DFT results

Within r2SCAN meta-GGA, SrLa3SbSe4 (Pnma) is found to have a formation enthalpy of -2.07 eV atom⁻¹.
KCuVOF5 (Cc) was studied in r2SCAN+U (remark: not an altermagnet, but too close in energy to one to be ranked), where its spin polarisation of the current along its most favourable direction equals 0.00 %, its largest altermagnetic splitting between spin-up and spin-down bands equals 0.00 eV and its mean altermagnetic band splitting equals 0.000 eV.
Within GGA-PBEsol, Mn2AlC (P63/mmc) is found to have a modulus of elasticity in shear of 103 GPa and a Young modulus of 260 GPa.
BaNi2O2 (I41/amd) was studied in HSE06 hybrid DFT, where its calculated band gap equals 1.94 eV.
CdZnS2 (Pmn21) was studied in HSE06 hybrid DFT, where its formation enthalpy equals -0.86 eV atom⁻¹.
The (100) facet of LuInF6 (Fm-3m) was studied in r2SCAN meta-GGA, where its ionisation energy equals 9.30 eV.
Within r2SCAN meta-GGA, Cu5AlO4 (C2) is found to have a volume per atom of 13.1 A^3/atom.
NiTi2V2N3 (P-3m1) was studied in r2SCAN meta-GGA, where its calculated band gap equals 0.00 eV.
Within r2SCAN+U+rVV10, TiMoF8 (P-3) (remark: the magnetic order is undecided) is found to have a total magnetic moment per atom of 0.07 μB/atom.
Within r2SCAN meta-GGA, magnesium metasilicate post-perovskite (Cmcm) is found to have a bulk modulus B of 225 GPa. Experimentally, it has a bulk modulus of 205.4 GPa (post-perovskite, zero-pressure value from equation-of-state fit to high-pressure data, laser-heated diamond anvil cell).
NiAlTaO6 (Pbcn) was studied in r2SCAN+U, where its volume per atom equals 10.0 A^3/atom.
Th2TcCo3 (C2/m) (compare: mixture) was studied in GGA-PBEsol, where its PBEsol equilibrium volume equals 16.13 A^3/atom, its E_f (PBEsol) equals -0.160 eV atom⁻¹ and its highest PBEsol on-site magnetic moment equals 0.43 μ_B.
Within r2SCAN+rVV10, Ti2SnO6 (P21/c) is found to have a formation enthalpy of -2.89 eV atom⁻¹.
Mg2V3Mo6N12 (P-31m) was studied in GGA-PBEsol, where its total magnetic moment per atom equals 0.00 μB/atom.
Within r2SCAN+rVV10, CuInXeBr4 (P3) is found to have a calculated band gap of 1.17 eV.
Y4CoSi2 (Pnma) was studied in r2SCAN meta-GGA, where its crystal density equals 4.65 g cm⁻³, its energy above the convex hull of competing phases equals 37 meV atom⁻¹, its cohesive energy per atom equals 4.95 eV atom⁻¹ and its Fermi-level density of states equals 0.49 per eV per atom.